Ge3Si [R-3m], +4.5% shear strain between [11-20] and [1-100]; Tersoff (force field); strain energy 8.304 meV/atom; shear stress τ 2.677 GPa
potassium magnesium scandium nitride KMgScN₂ [P4̄m2], +1.6% [001] uniaxial strain; PBEsol; strain energy 1.008 meV/atom; uniaxial stress (tension positive) 1.045 GPa
VCrMo2N4 [P-3m1], -3.6% biaxial strain in the (0001) plane; SevenNet-0 (machine-learned potential); strain energy 64.08 meV/atom; average in-plane stress (σ_xx + σ_yy)/2 (tensile > 0) -32.63 GPa
orthorhombic tridymite (O₂Si) [C222₁], under biaxial strain of -1% in the (001) plane; PBE+D3(BJ); strain energy 0.789 meV/atom; average in-plane stress (σ_xx + σ_yy)/2 (tensile > 0) -0.810 GPa
scandium aluminum oxide ScAlO₃ [C2/m], -1.5% [100] uniaxial strain; rigid-ion Morse (force field); strain energy 1.526 meV/atom; uniaxial stress (tension positive) -2.951 GPa
4H-CSi [P6₃mc], (0001) in-plane biaxial strain of -4.5%, no out-of-plane cell relaxation; PBEsol; strain energy 88.53 meV/atom; average in-plane stress (σ_xx + σ_yy)/2 (tensile > 0) -33.40 GPa
rock-salt NbC [Fm-3m], -4.5% biaxial strain in the (111) plane, other dimensions held; MEAM (force field); strain energy 132.2 meV/atom; average in-plane stress (σ_xx + σ_yy)/2 (tensile > 0) -43.69 GPa
copper indium gallium oxide Cu₂InGaO₄ [P3̄m1], under biaxial strain of -1.2% in the (0001) plane; PBE; strain energy 2.403 meV/atom; average in-plane stress (σ_xx + σ_yy)/2 (tensile > 0) -2.397 GPa
tungsten molybdenum selenide WMoSe₄ [P6̄m2], (0001) in-plane biaxial strain of +1.5%, no out-of-plane cell relaxation; PET-OMat-S+D3(BJ) (machine-learned potential); strain energy 6.090 meV/atom; average in-plane stress (σ_xx + σ_yy)/2 (tensile > 0) 3.191 GPa
chromium iodide CrI₂ [P2₁], (010) in-plane biaxial strain of +4.5%, no out-of-plane cell relaxation; PET-OMat-S+D3(BJ) (machine-learned potential); strain energy 23.59 meV/atom; average in-plane stress (σ_xx + σ_yy)/2 (tensile > 0) 2.404 GPa
CoAg2Cu2 [R3m], +0.5% biaxial strain in the (0001) plane; PBEsol (remark: doubtful); strain energy 0.506 meV/atom
AsIMg₂ [R3m], under biaxial strain of +3% in the (0001) plane; LDA; strain energy 13.39 meV/atom; average in-plane stress (σ_xx + σ_yy)/2 (tensile > 0) 2.216 GPa
Au-In compound Au₂In [Amm2], under biaxial strain of +1.5% in the (001) plane; PET-MAD-S 1.6 (machine-learned potential); strain energy 1.089 meV/atom; average in-plane stress (σ_xx + σ_yy)/2 (tensile > 0) 0.572 GPa
lead hafnium oxide PbHfO₃ [Amm2], (100) in-plane biaxial strain of +2.4%, no out-of-plane cell relaxation; MACE-MPA-0 (machine-learned potential); strain energy 15.66 meV/atom; average in-plane stress (σ_xx + σ_yy)/2 (tensile > 0) 6.483 GPa
Pt-Ag-Zn compound Pt₂AgZn [Pmmm], (100) in-plane biaxial strain of +2%, no out-of-plane cell relaxation; PET-MAD-S 1.6 (machine-learned potential); strain energy 12.68 meV/atom; average in-plane stress (σ_xx + σ_yy)/2 (tensile > 0) 6.236 GPa
gallium aluminum oxide GaAlO₃ [R3c], +2.4% [0001] uniaxial strain; MACE-MPA-0 (machine-learned potential); strain energy 5.177 meV/atom; uniaxial stress (tension positive) 7.449 GPa